Simulation summary

Crystal & Symmetry & Case & Functional & Remark & Result \\
\hline
HgY & Pm-3m & on the lattice of MgY & revPBE & - & density of states within about 0.2 eV of the Fermi level 1.036 states/eV per atom; mean Fermi velocity 3.689 10⁵ m/s \\
rhombohedral Ga$_4$As$_3$ & R$\bar{3}$m, No. 166 & - & r2SCAN & - & density of states within about 0.2 eV of the Fermi level 0.374 states/eV per atom \\
trigonal BiAsTe$_2$ & P3m1, No. 156 & - & PBE+D3(BJ) & doubtful & elastic constant C44 46.74 GPa; Poisson's ratio (Hill average) 0.237; longitudinal speed of sound in a polycrystal 3.393 km/s; transverse speed of sound in a polycrystal 1.992 km/s; elastic Debye temperature 212.8 K \\
rhombohedral TaNaN$_2$ & R$\bar{3}$m, No. 166 & - & PBEsol & doubtful & hole mass (harmonic mean over directions) 0.311 m_e \\
SnHfSe$_2$Te$_2$ & - & free-standing 2D crystal & rev-vdW-DF2 & - & density of states within about 0.2 eV of the Fermi level 0.289 states/eV per atom \\
trigonal ZrSnSSe$_3$ & P3m1, No. 156 & at the lattice parameters of SnGeSSe$_3$ & PBE0 & - & calculated smallest direct gap 2.139 eV \\
monoclinic In$_2$Mg$_3$GeO$_8$ & Cm, No. 8 & at the lattice parameters of Cd$_3$In$_2$GeO$_8$ & PBEsol & doubtful & hole mass (harmonic mean over directions) 8.683 m_e \\
trigonal Zn$_2$AuHf$_3$ & P$\bar{3}$m1, No. 164 & - & PBEsol & - & density of states within about 0.2 eV of the Fermi level 0.956 states/eV per atom \\
tetragonal TaFeSr$_2$O$_6$ & P4/mmm, No. 123 & - & r2SCAN & - & formation energy -2.9 eV/atom \\
alpha-NiS & - & at the lattice parameters of NiAs & PBE & - & mean distance to the nearest neighbour 2.456 Å; mean distance from the S site to its 6 nearest neighbours 2.456 Å \\
trigonal Mn$_2$Pb$_2$Te$_5$ & P$\bar{3}$m1, No. 164 & - & rVV10 & - & density 7.147 g/cm³; mean distance to the nearest neighbour 2.975 Å; lattice constant a 4.243 Å; lattice constant c 17.32 Å; mean distance from the Mn site to its 6 nearest neighbours 2.868 Å \\
Fe$_2$SbPSe$_6$ & - & free-standing 2D crystal, biaxial in-plane strain ε = +3% & revPBE & - & density of states within about 0.2 eV of the Fermi level 0.731 states/eV per atom; spin polarisation near the Fermi level -82.27 %; largest spin moment on one atom 0.850 μB \\